Computed values

1. ordered Sn0.5Ge0.5(0001) slab [P63/mmc], 7.1 Å thick hydrogen-passivated film: PBEsol electron affinity 4.5 eV
2. MgCu2Se2, (11-20)-oriented film, thickness ≈ 8 Å, indices referred to the ordered cell: LDA electron affinity 4.4 eV
3. AgIn2AsSe2(100) slab [I-4m2], 4.3-Å-thick slab: WC electron affinity 4.3 eV
4. In3Ga2AsSb4(100) slab [Imm2], 8.9-Å-thick slab: BEEF-vdW electron affinity 4.2 eV
5. TaOsSb(110) slab [F-43m], 10.9-Å-thick slab: HSE06 electron affinity 4.1 eV
6. MgFeF4(001) slab [C2/c], 3.6-Å-thick slab: BEEF-vdW electron affinity 5.1 eV
7. RbSnInCl6 [P312], (11-20) surface, 10.6 Å film: optB88-vdW electron affinity 3.8 eV
8. RbCaSb(100) slab [P4/nmm], 16.0-Å-thick slab: LAK electron affinity 2.2 eV
9. ZrS3 [P21/m], sheet, 2 layers: r2SCAN+D3(BJ) electron affinity 4.8 eV
10. Li2Ba2PSb(11-20) slab [P-6m2], 7.0-Å-thick slab: r2SCAN electron affinity 2.1 eV
11. LaVO4(001) slab [I41/a], 5.9-Å-thick slab: r2SCAN electron affinity 3.4 eV
12. Sr2Ca2SbBiO(100) slab [I4mm], 4.8-Å-thick slab: r2SCAN+rVV10 electron affinity 2.4 eV
13. orthorhombic antiperovskite Ba3SiO(001) slab, 3.7-Å-thick slab: SG4 electron affinity 1.8 eV
14. Ba3Sc2Bi4 [C2/m], (110) surface, 13.8 Å film: vdW-DF3-opt2 electron affinity 3.2 eV
15. clinopyroxene CaZnGe2O6 [C2/c], (001) surface, 10.5 Å film: r2SCAN+SOC electron affinity 3.3 eV
16. AgCrP2S6 [P2/c], 2D sheet, 1-layer: r2SCAN (remark: not the ground state) electron affinity 4.8 eV